Calculations on a Si atom (bonded to 4 N at 1.65 to 1.88 Å; 1.6 Å from the defect's centre; 1.5 Å into the amorphous Si3N4 from the interface) at an N dangling bond (backed by two Si) (charge -1; 0.8 Å into the amorphous Si3N4 from the interface) in a stack of Si3N4 on Si(111) with PBEsol ΔSCF on HSE06 geometries (remark: atoms' shifts narrowly missed their lab check; one small model of the interface; the frozen core made Si's shifts 12% too large in test molecules; includes this model's interface dipole) yield a core-level Si 2p binding-energy shift (relative to the mean line inside the Si without the defect) of 1.51 eV, an initial-state part of the Si 2p shift (relative to the mean line inside the Si without the defect) of 0.54 eV and a final-state (screening) part of the Si 2p shift (relative to the mean line inside the Si without the defect) of 0.97 eV. Calculations on the (v_C + v_C) complex in cubic diamond (C) (charge +1, spin 1/2, about Cs symmetry, nucleus: C with 3 C at 1.49 to 1.51 Å, 2.64 Å from the atom with the most spin) with HSE06 (remark: may be spin-contaminated) yield a principal ¹³C hyperfine value (smallest in size) of -67.1 MHz, a principal ¹³C hyperfine value (middle in size) of -67.6 MHz, a principal ¹³C hyperfine value (largest in size) of -169 MHz and a core-polarization part of the isotropic ¹³C hyperfine coupling of 40.0 MHz. With DD-PBE0, we obtain for substitutional Cl on the O site in amorphous Ga-Zn-O (Ga:Zn = 5:1) (on a threefold-coordinated O site with Ga neighbors at 1.83, 1.84 and 1.92 Å in the pristine host) (remark: a learned potential made the glass; not checked against measurements; one site in one model; the ion has left its site, so it's more like an interstitial near a neutral vacancy) a transition level below conduction band (+1/-1) of 0.29 eV. With r²SCAN+rVV10, we obtain for the (110) 180° domain wall in tetragonal BaTiO₃ (under -3% biaxial strain in the plane normal to the polar axis) (remark: not checked against measurements) a theoretical band gap (of a single domain, on the supercell's k-mesh) of 2.36 eV, a theoretical band gap (with the walls, on the supercell's k-mesh) of 2.34 eV, a valence band edge relative to a single domain's of 0.01 eV and a conduction band edge relative to a single domain's of -0.01 eV. Calculations on an O atom (bonded to 1 In and 2 Ga; 3.40 Å from the defect) at interstitial H (charge -1; as a hydroxyl; nearest metals Ga at 2.4 Å, Ga at 2.5 Å, In at 2.6 Å, Ga at 2.7 Å and In at 2.9 Å) in amorphous In-Ga-Zn oxide (In:Ga:Zn = 1:4:1) with HSE06 on r²SCAN geometries (remark: such values missed their lab check; a learned potential made the glass; metals trap two of the electrons, and in HSE06 such forms are almost never as stable as charge +1; includes a lasting rearrangement of the glass) yield a quadrupole coupling C_Q of ¹⁷O of 3.84 MHz. With r2SCAN, we obtain for an In atom (neighbours O at 2.07, 2.11, 2.21, 2.23 and 2.28 Å; nearest metal Ga at 2.98 Å; 3.61 Å from the defect) at an O vacancy holding one H (charge 0; as H on metal; the missing O was bonded to 1 In and 2 Ga; nearest metals Ga at 1.9 Å, In at 2.6 Å, Ga at 2.7 Å, In at 3.0 Å and In at 3.6 Å) in amorphous In-Ga-Zn oxide (In:Ga:Zn = 1:2:1) (remark: a learned potential made the glass; this form is never the stable one in HSE06) a net s spin on the atom (in its PAW sphere) of 0.001 electrons, a net p spin on the atom (in its PAW sphere) of 0.000 electrons and a net d spin on the atom (in its PAW sphere) of 0.001 electrons. With optB88-vdW//r²SCAN+rVV10, we obtain for the reaction HfCp(NMe2)3 → Hf(C5H5)(NMe2)2* + NMe2* (HfCp(NMe2)3 = (cyclopentadienyl)tris(dimethylamido)hafnium) at a full inhibitor layer of diethyl sulfide (bound by Et2S → C2H5S* + C2H5*; 2.5 per nm²) on bare Ru(0001) surface (A = 1.57 nm² per cell) (remark: not checked against measurements; the inhibitors move aside, over an unknown barrier) a reaction energy (from the separated reactants to the adsorbed products) of 1.18 eV. Calculations on a Ga_Si center in MnP-type NiSi (Pnma) with r2SCAN (remark: not checked against measurements) yield a relaxation volume of 2.3 Å³, a slope of the formation energy with tensile biaxial strain in the (001) plane of -11 meV/% and a slope of the formation energy with tensile strain under uniaxial stress along [100] of -13 meV/%. Calculations on the etch step (*N)SiF3 + *Si-F → *N-*Si + SiF4(g), where the two that stay were already bonded before the step (SiF4 leaving, with a neighbour's F; once the site has reacted with 2 HF) on β-Si3N4(0001) with 6.0 F and 6.0 NH per nm² (1.50 nm² cell) with ωB97M-V//r²SCAN+rVV10 with a CCSD(T) cluster correction (remark: r2SCAN+rVV10 missed its lab check on barriers; a higher saddle may lie on the way; the saddle covers only part of the step) yield an activation barrier of 2.80 eV and an overall barrier (largest rise from any state to a later one, desorption included) of 3.18 eV. With transition-state theory on CCSD(T)//PBE0-D3(BJ), we obtain for the gas-phase reaction Bi(OEt)3 + NH3 → Bi(NH2)(OEt)2 + EtOH (remark: not checked against measurements; the saddle lies below the separated products; the barrier from the reactants' complex may be much higher) a log10 of the rate per molecule in s⁻¹ under 100 Pa of the co-reactant (200 °C) of -2.6, a log10 of the rate per molecule in s⁻¹ under 100 Pa of the co-reactant (300 °C) of -1.8 and a log10 of the rate per molecule in s⁻¹ under 100 Pa of the co-reactant (400 °C) of -1.3. Calculations on the aqueous equilibrium [Cu(H2O)4]⁺ + C2H7NO ⇌ [Cu(C2H7NO)(H2O)]⁺ + 3 H2O (ligand, in any protonation state: ethanolamine) with ωB97M-V/SMD//B3LYP-D4 with 12 explicit outer waters (remark: this method missed its lab check; the method's mean absolute error on like measurements is 1.8 log units) yield a log10 of the binding constant at 25 °C of 3.4 and a standard Gibbs energy of reaction at 25 °C of -19.2 kJ/mol. With PBE0-D3(BJ), we obtain for the gas-phase reaction MoMeCl5 → MoCl5 + Me a bond dissociation enthalpy at 298 K of 44.1 kJ/mol and a reaction entropy at 298 K and 1 bar of 160 J/(mol K). Calculations on the reaction HMe-amd* → Me-amd* + H* on Al/Co-terminated CoAl(110) (HMe-amd: N,N'-dimethylacetamidine, Me-amd: N,N'-dimethylacetamidinate) with harmonic transition-state theory on optB88-vdW//rev-vdW-DF2 (remark: the same calculation in rev-vdW-DF2 missed its lab check on barriers) yield a log10 of the forward rate constant in s⁻¹ (200 °C) of 7.9, a log10 of the forward rate constant in s⁻¹ (300 °C) of 9.0, a log10 of the forward rate constant in s⁻¹ (400 °C) of 9.8, a log10 of the backward rate constant in s⁻¹ (300 °C, per site at unit coverages) of 0.9 and a log10 of the reaction probability per collision from the gas (300 °C) of 0.0. Calculations on the gas-phase reaction InMe3(OMe2) → InMe3 + Me2O with CCSD(T)//PBE0-D3(BJ) yield a bond dissociation enthalpy at 298 K of 54.1 kJ/mol. With PBEsol + Boltzmann transport with a constant mean free path, we obtain for beta-Pd₂As (structure optimized with r2SCAN) (remark: the same calculation in r2SCAN missed its lab check) an ordinary weak-field Hall coefficient at 295 K (negative if electron-like) (field along a) of 0.257 ×10⁻¹⁰ m³/C, an ordinary weak-field Hall coefficient at 295 K (negative if electron-like) (field along c) of 1.11 ×10⁻¹⁰ m³/C and an ordinary weak-field Hall coefficient at 295 K (negative if electron-like) (averaged over directions) of 0.543 ×10⁻¹⁰ m³/C. Calculations on Pca2_1 HfO₂:Zr (75% of cation sites) with the dopants placed in successive adjacent cation planes perpendicular to the polar phase's c axis (no external stress, supercell composition Zr₂₄Hf₈O₆₄) with r²SCAN+rVV10 yield an effective coordination number of Zr of 6.8, a mean bond length of Zr of 2.146 Å, an effective coordination number of Hf of 6.8, a mean bond length of Hf of 2.134 Å, an effective coordination number of O of 3.4 and a mean bond length of O of 2.142 Å. Calculations on an F atom (bonded to 3 W of the surface; one of 2 alike) of reacted NF3 (split into N (on W) and 3 × F (on W)) on bare W(110) (coverage 0.88 per nm²) with r²SCAN ΔSCF on r²SCAN+rVV10 geometries (remark: its lab check passed, but had no case like this; other products may be lower) yield a core-level F 1s binding energy (from the Fermi level, calibrated to one measured line) of 685.02 eV. With transition-state theory on r²SCAN+rVV10, we obtain for butanethiol adsorbed on clean (111) face of CoSi₂ exposing a Si-Co-Si triple layer (A = 1.10 nm², P = 10 Pa) (remark: not checked against measurements) a log10 of the equilibrium fractional coverage by the intact molecule, ignoring reactions (250 °C) of -2.0. With a collision-limit estimate on PBE0-D3(BJ), we obtain for the gas-phase reaction CuF2 → CuF + F (remark: not checked against measurements) a log10 of an upper bound on the high-pressure rate constant in s⁻¹ (200 °C) of -23.7, a log10 of an upper bound on the high-pressure rate constant in s⁻¹ (300 °C) of -16.7 and a log10 of an upper bound on the high-pressure rate constant in s⁻¹ (400 °C) of -11.7. Calculations on a T-phase (P42/nmc) ZrO₂ (001) film with 6 layers of metal ions and vacuum on both sides (hkl in the 3.6 × 3.6 × 5.2 Å cell setting, 2 HF/26 Å² adsorbed on each face) with LDA on r²SCAN+rVV10 geometries (remark: not checked against measurements; it may have no barrier to the lower form; only metastable) yield a surface energy (mean of both faces, relative to the crystal and free HF at 0 K) of -0.84 J/m², an energy relative to the bulk monoclinic (P21/c) phase and free HF at 0 K of -170.8 meV per cation and an energy change from the bare film (per HF taken up, negative if favorable) of -2.019 eV. With r²SCAN + Kubo-Greenwood on PBEsol geometries, we obtain for vacancies created by randomly removing Ti atoms in cubic TiN (Fm-3m) (2.9 defects per 100 lattice sites, i.e. 6% of the Ti sublattice, static lattice, directionally averaged) (remark: not checked against measurements) a residual resistivity of 24.3 μΩ cm and a residual resistivity per defect concentration of 8.4 μΩ cm per % of sites. With HSE06 ΔSCF, we obtain for a Si atom (bonded to 4 C at 1.88 to 1.89 Å; 6.4 Å into the 4H-SiC from the interface at the C face (000-1) of 4H-SiC) in a stack of SiO₂ on 4H-SiC(0001) and (000-1) (model 4) (remark: atoms' shifts narrowly missed their lab check; one small model of the interface; the frozen core made Si's shifts 12% too large in test molecules) a core-level Si 2p binding-energy shift (relative to the mean line inside the 4H-SiC) of 0.01 eV. Calculations on Zn-doped wurtzite BeO with Zn on 16.7% of cation sites (stress-free, Be₄₀Zn₈O₄₈ SQS supercell, one configuration) with r²SCAN+rVV10 yield an effective coordination number of Be of 4.0, a mean bond length of Be of 1.660 Å, an effective coordination number of Zn of 4.0, a mean bond length of Zn of 1.908 Å, an effective coordination number of O of 3.7 and a mean bond length of O of 1.675 Å. Calculations on the gas-phase dissociative ionization e⁻ + MoOCl(OMe) → MoCl(OMe)⁺ + O + 2 e⁻ with ωB97M-V//ωB97X-D3(BJ) (remark: not checked against measurements) yield a thermochemical threshold energy at 0 K of 14.06 eV.